Calculated properties

* isolated Ru adatom on Co(0001) whose top layer contains Ge at a fraction of 1/4: RPBE (remark: the same calculation in r2SCAN+rVV10 missed its lab check on metal adatoms; functionals disagree on its spin; the added element's arrangement is assumed) atomic adsorption energy with respect to the isolated atom (negative means binding) -3.695 eV
* Ru adatom on Ru(0001), 1.5% biaxial tension: r2SCAN+rVV10 (remark: this method missed its lab check on metal adatoms) atomic adsorption energy with respect to the isolated atom (negative means binding) -5.417 eV
* isolated W adatom on Mo(110) whose top layer contains Co at a fraction of 1/4: DFT-PBEsol (remark: the same calculation in r2SCAN+rVV10 missed its lab check on metal adatoms; the added element's arrangement is assumed) atomic adsorption energy with respect to the isolated atom (negative means binding) -7.786 eV
* single W adatom on 2 ML pseudomorphic Ta/W(110): r2SCAN+rVV10 (remark: this method missed its lab check on metal adatoms; the added element's arrangement is assumed) atomic adsorption energy with respect to the isolated atom (negative means binding) -6.047 eV
* single Mo_ad on Mo-substituted Ta(110) (top-layer Mo atomic fraction 0.25): DFT-PBEsol (remark: the same calculation in r2SCAN+rVV10 missed its lab check on metal adatoms; the added element's arrangement is assumed) atomic adsorption energy with respect to the isolated atom (negative means binding) -6.068 eV
* isolated Ru adatom on Cu(111) whose top layer contains Ga at a fraction of 1/4: r2SCAN+rVV10 (remark: this method missed its lab check on metal adatoms; the added element's arrangement is assumed) atomic adsorption energy with respect to the isolated atom (negative means binding) -3.531 eV
* a single H adatom on monolayer MoS2: DFT-PBEsol (remark: not checked against measurements) atomic adsorption energy with respect to the isolated atom (negative means binding) -0.786 eV
* lone Co ad-atom on Ir(111): RPBE (remark: the same calculation in r2SCAN+rVV10 missed its lab check on metal adatoms) atomic adsorption energy with respect to the isolated atom (negative means binding) -3.428 eV
* Ag adatom on Ag(111), 3% biaxial tension: RPBE (remark: the same calculation in r2SCAN+rVV10 missed its lab check on metal adatoms) atomic adsorption energy with respect to the isolated atom (negative means binding) -1.568 eV
* a single Ag adatom on Pd(111): RPBE (remark: the same calculation in r2SCAN+rVV10 missed its lab check on metal adatoms; the slab's magnetism may be an artefact) atomic adsorption energy with respect to the isolated atom (negative means binding) -1.909 eV
* lone Mo ad-atom on Nb(110): r2SCAN+rVV10 (remark: this method missed its lab check on metal adatoms) atomic adsorption energy with respect to the isolated atom (negative means binding) -4.362 eV
* one Rh adatom on Rh(111) with substitutional Pd at x = 0.25 in the first atomic layer: r2SCAN+rVV10 (remark: this method missed its lab check on metal adatoms; functionals disagree on its spin; the slab's magnetism may be an artefact; the added element's arrangement is assumed) atomic adsorption energy with respect to the isolated atom (negative means binding) -4.238 eV